First-principles data

| crystal | space group | system | theory | remark | atomic spin population (Voronoi partitioning) [electrons] |
|---|---|---|---|---|---|
| monoclinic hafnium dioxide | P21/c, monoclinic | (Ca_{Hf} + W_{Hf}) complex, charge +1, spin 1/2, about C1 symmetry, nucleus: Hf with 7 O at 2.04 to 2.23 Å, 2.22 Å from the atom with the most spin | DD-PBE0 on HSE06 geometries | this charge is never the stable one | -0.011 |
| diamond cubic elemental silicon | - | (Se_{Si} + Se_{Si}) complex, charge +1, spin 1/2, about D3d symmetry, nucleus: Si with 4 Si at 2.35 to 2.36 Å, 4.45 Å from the atom with the most spin, mean of 6 alike | DD-PBE0 on HSE06 geometries | probably depends on the cell's size; sensitive to the k-mesh | 0.002 |
| 4H-carborundum | - | defect pair of Mg replacing Si and vanadium replacing Si, 4H polytype, charge 0, spin 1/2, on the hexagonal site of Si and the quasi-cubic site of Si, about C1 symmetry, nucleus: Si with 4 C at 1.85 to 1.89 Å, 1.85 Å from the atom with the most spin, the higher in isotropic coupling's size of 2 such | PBEsol on HSE06 geometries | - | 0.010 |